SiC (F-43m), interstitial F at the C core of the 30° Shockley partial, Burgers vector 1/6⟨112⟩, line along ⟨110⟩, glide plane (111), core structure: glide set, with its core atoms paired along the line, one defect per 12.3 Å of line by dielectric-dependent r²SCAN hybrid on r²SCAN geometries (remark: the same calculation in r2SCAN missed its lab check in Si) → dislocation binding energy with the Fermi level at the middle of the band gap, positive if attractive, defect charge +1 in the bulk and -1 at the dislocation core 4.16 eV
Si (Fd-3m), Cd on Si's site at the Lomer edge dislocation, Burgers vector 1/2⟨110⟩, line along ⟨110⟩, glide plane (001), core structure: 5/7 ring, one defect per 15.4 Å of line by HSE06 on r²SCAN geometries (remark: the same calculation in r2SCAN missed its lab check; the crystal between the cell's cores is strongly sheared) → binding energy to the dislocation in charge state -1 (positive = attractive) 1.84 eV, binding energy to the dislocation in charge state -2 (positive = attractive) 1.98 eV
germanium (Ge) (Fd-3m, No. 227), C_Ge at the perfect screw dislocation, Burgers vector 1/2⟨110⟩, line along ⟨110⟩, core structure: glide set, reconstructed with a double period, one defect per 16.1 Å of line by HSE06 on r²SCAN geometries (remark: the same calculation in r2SCAN missed its lab check in Si; an electronic state is unsure) → binding energy to the dislocation (positive = attractive) at a Fermi level 0.17 eV above the VBM 0.28 eV, binding energy to the dislocation (positive = attractive) at a Fermi level 0.42 eV above the VBM 0.28 eV
indium phosphide (InP) (F-43m, No. 216), manganese on the indium sublattice at the P-core 30° Shockley partial dislocation, Burgers vector 1/6⟨112⟩, line along ⟨110⟩, glide plane (111), core structure: glide set, with its core atoms paired along the line, one defect per 16.7 Å of line by DFT-r2SCAN (remark: this method missed its lab check in Si; includes the potential of a charged line, which depends on the cell) → binding energy to the dislocation (positive = attractive) at a Fermi level 0.49 eV above the VBM 0.31 eV, binding energy to the dislocation (positive = attractive) at a Fermi level 0.99 eV above the VBM 0.31 eV
gallium arsenide (GaAs) (F-43m, No. 216), Ni in an interstitial site at the As core of the sessile vacancy-type Frank partial, Burgers vector 1/3⟨111⟩, line along ⟨110⟩, fault plane (111), lowest core structure found, one defect per 16.0 Å of line by DFT-r2SCAN (remark: this method missed its lab check in Si; the clean core has a lower form, which was corrected for; includes the potential of a charged line, which depends on the cell) → binding energy to the dislocation (positive = attractive) at a Fermi level 0.09 eV above the VBM 1.62 eV, binding energy to the dislocation (positive = attractive) at a Fermi level 0.85 eV above the VBM 1.26 eV
Ta (Im-3m), interstitial N at the ⟨100⟩ edge dislocation, Burgers vector ⟨100⟩, line along ⟨011⟩, glide plane (011), one defect per 9.3 Å of line by DFT-PBEsol (remark: the same calculation in r2SCAN missed its lab check) → E<sub>b</sub> to the dislocation, positive if attractive 0.62 eV
gallium nitride (GaN) (P6<sub>3</sub>mc, No. 186), calcium on the gallium site at the undissociated basal-plane screw dislocation, Burgers vector 1/3⟨11-20⟩, line along ⟨11-20⟩, core structure: shuffle set, in the middle of a six-membered ring, one defect per 12.7 Å of line by HSE06 on r²SCAN geometries (remark: the same calculation in r2SCAN missed its lab check in Si) → binding energy to the dislocation (positive = attractive) at a Fermi level 0.16 eV above the VBM 1.99 eV, binding energy to the dislocation (positive = attractive) at a Fermi level 2.98 eV above the VBM 1.76 eV
zinc telluride (ZnTe) (F-43m, No. 216), substitutional Cl on the Te site at the Te-core 30° Shockley partial, Burgers vector 1/6⟨112⟩, line along ⟨110⟩, glide plane (111), lowest core structure found, one defect per 17.3 Å of line by DFT-r2SCAN (remark: this method missed its lab check in Si; includes the potential of a charged line, which depends on the cell) → binding energy to the dislocation in charge state +1 (positive = attractive) 1.32 eV
gallium phosphide (GaP) (F-43m, No. 216), lithium interstitial at the P-core 90-degree Shockley partial, Burgers vector 1/6⟨112⟩, line along ⟨110⟩, glide plane (111), core structure: glide set, with the double-period reconstruction, one defect per 15.4 Å of line by DFT-r2SCAN (remark: this method missed its lab check in Si; includes the potential of a charged line, which depends on the cell) → dislocation binding energy with the Fermi level at the middle of the band gap, positive if attractive, defect charge +1 in the bulk and -1 at the dislocation core 0.48 eV, binding energy to the dislocation in charge state +1 (positive = attractive) -0.05 eV
zinc oxide (ZnO) (P6<sub>3</sub>mc, No. 186), Cu_i at the mixed-type threading dislocation (b = a+c), Burgers vector 1/3⟨11-23⟩, line along [0001], glide plane (1-100), lowest core structure found, one defect per 10.4 Å of line by HSE06 on r²SCAN geometries (remark: the same calculation in r2SCAN missed its lab check in Si; may not be converged with the cell's size) → binding energy to the dislocation (positive = attractive) at a Fermi level 0.14 eV above the VBM 1.74 eV, binding energy to the dislocation (positive = attractive) at a Fermi level 2.45 eV above the VBM 1.74 eV
tungsten (W) (Im-3m, No. 229), Ta_W at the 71° mixed 1/2⟨111⟩ dislocation, Burgers vector 1/2⟨111⟩, line along ⟨111⟩, glide plane (110), one defect per 8.2 Å of line by r²SCAN on PBEsol geometries (remark: this method missed its lab check) → E<sub>b</sub> to the dislocation, positive if attractive 0.27 eV
aluminum antimonide (AlSb) (F-43m, No. 216), substitutional O on the Sb site at the Sb-core 30° Shockley partial, Burgers vector 1/6⟨112⟩, line along ⟨110⟩, glide plane (111), core structure: glide set, with its core atoms paired along the line, one defect per 17.5 Å of line by DFT-r2SCAN (remark: this method missed its lab check in Si; includes the potential of a charged line, which depends on the cell) → binding energy to the dislocation (positive = attractive) at a Fermi level 0.14 eV above the VBM 1.16 eV, binding energy to the dislocation (positive = attractive) at a Fermi level 0.78 eV above the VBM 1.95 eV
carbon (C) (Fd-3m, No. 227), V_C at the 30° Shockley partial dislocation line, Burgers vector 1/6⟨112⟩, line along ⟨110⟩, glide plane (111), core structure: glide set, with its core atoms paired along the line, one defect per 10.1 Å of line by HSE06 on r²SCAN geometries (remark: the same calculation in r2SCAN missed its lab check in Si) → binding energy to the dislocation in charge state -1 (positive = attractive) 2.18 eV, binding energy to the dislocation in charge state +1 (positive = attractive) 2.40 eV, binding energy to the dislocation in charge state 0 (positive = attractive) 2.40 eV, binding energy to the dislocation in charge state -2 (positive = attractive) 2.90 eV
aluminum arsenide (AlAs) (F-43m, No. 216), substitutional C on the As site at the As-core 30° Shockley partial, Burgers vector 1/6⟨112⟩, line along ⟨110⟩, glide plane (111), core structure: glide set, with its core atoms paired along the line, one defect per 16.1 Å of line by DFT-r2SCAN (remark: this method missed its lab check in Si; includes the potential of a charged line, which depends on the cell) → binding energy to the dislocation (positive = attractive) at a Fermi level 0.69 eV above the VBM 0.63 eV, binding energy to the dislocation (positive = attractive) at a Fermi level 1.05 eV above the VBM 0.63 eV